Computed values

## fluorite-type NiSi<sub>2</sub>(110)/hexagonal AlN(11-20) interface
r2SCAN+rVV10 results
remark: this method failed a lab check: work of separation
interfacial work of separation: 1.80 J m-2